First-principles data

Task: estimate the rev-vdW-DF2 result for *Ru(C6H6) → *Ru + *C6H6 on Ru(0001) (remark: DFT didn't follow the whole path).
Answer: Ru-C distance in the transition state (breaking bond) 2.63 Å, magnitude of the transition state's imaginary frequency (rigid slab) 57 cm-1, net Bader charge on the adsorbate in the transition state -0.46 e and zero-point correction to the forward barrier -0.08 eV

Q: What does rev-vdW-DF2 give for the reaction Ru(tmm)(CO)3* → Ru(CO)3* + tmm* on Al-terminated RuAl(100) (tmm: trimethylenemethane) (remark: DFT didn't follow the whole path)?
A: The Ru-C distance in the transition state (breaking bond) is 2.21 Å, the magnitude of the transition state's imaginary frequency (rigid slab) is 38 cm-1, the net Bader charge on the adsorbate in the transition state is -1.91 e and the zero-point correction to the forward barrier is -0.03 eV.